Calculations on LuPtAl [Pnma] (structure optimized with r2SCAN, axes chosen so that c > a > b) with r2SCAN + Boltzmann transport with a constant mean free path (remark: this method missed its lab check; the mean Hall coefficient's sign depends on the scattering that is assumed; the bands' parts of the mean Hall coefficient nearly cancel, so unequal scattering could change even its sign) yield an ordinary Hall coefficient R0 at 295 K in a weak field parallel to a (negative for electron-like carriers) of -1.37 ×10⁻¹⁰ m³/C, an ordinary Hall coefficient for B ∥ b and ωcτ ≪ 1 at 295 K (RH < 0 for electrons) of -1.17 ×10⁻¹⁰ m³/C, a low-field ordinary Hall coefficient RH at 295 K for B ∥ c of 1.82 ×10⁻¹⁰ m³/C and an ordinary Hall coefficient R0 in the weak-field limit at 295 K, averaged over directions (negative for electron-like carriers) of -0.242 ×10⁻¹⁰ m³/C.
Calculations on LuOs3B2 [P6/mmm] (r2SCAN structure) with r2SCAN + Boltzmann transport with a constant mean free path (remark: this method missed its lab check; the mean Hall coefficient's sign depends on the scattering that is assumed; the bands' parts of the mean Hall coefficient nearly cancel, so unequal scattering could change even its sign) yield an ordinary Hall coefficient R0 at 295 K in a weak field parallel to a (negative for electron-like carriers) of -0.113 ×10⁻¹⁰ m³/C, a low-field ordinary Hall coefficient RH at 295 K for B ∥ c of 0.132 ×10⁻¹⁰ m³/C and an ordinary Hall coefficient R0 in the weak-field limit at 295 K, averaged over directions (negative for electron-like carriers) of -0.031 ×10⁻¹⁰ m³/C.
Calculations on ZrPtGe [Pnma] (structure optimized with r2SCAN, axes chosen so that c > a > b) with r2SCAN + Boltzmann transport with a constant mean free path (remark: this method missed its lab check; its Fermi surface is small, so slight doping could change this greatly; the bands' parts of the mean Hall coefficient nearly cancel, so unequal scattering could change even its sign) yield an ordinary Hall coefficient R0 at 295 K in a weak field parallel to a (negative for electron-like carriers) of -227 ×10⁻¹⁰ m³/C, an ordinary Hall coefficient for B ∥ b and ωcτ ≪ 1 at 295 K (RH < 0 for electrons) of 44.6 ×10⁻¹⁰ m³/C, a low-field ordinary Hall coefficient RH at 295 K for B ∥ c of 119 ×10⁻¹⁰ m³/C and an ordinary Hall coefficient R0 in the weak-field limit at 295 K, averaged over directions (negative for electron-like carriers) of -21.1 ×10⁻¹⁰ m³/C.
With LAK + Boltzmann transport with a constant mean free path, we obtain for LaRuSi [P4/nmm] (r2SCAN-relaxed structure) (remark: the same calculation in r2SCAN missed its lab check; a component's sign depends on the scattering that is assumed) an ordinary Hall coefficient R0 at 295 K in a weak field parallel to a (negative for electron-like carriers) of 0.395 ×10⁻¹⁰ m³/C, a low-field ordinary Hall coefficient RH at 295 K for B ∥ c of 2.57 ×10⁻¹⁰ m³/C and an ordinary Hall coefficient R0 in the weak-field limit at 295 K, averaged over directions (negative for electron-like carriers) of 1.12 ×10⁻¹⁰ m³/C.